r²SCAN gives Te-site Cl (3-fold site) in AsTe<sub>2</sub> (C2/m, #12) (sublattice concentration 1/24) (remark: doubtful: the cell's symmetry or starting geometry may have kept it from a lower structure) a lattice parameter a of 15.21 Å, a cell length b of 4.077 Å and a c of 6.200 Å.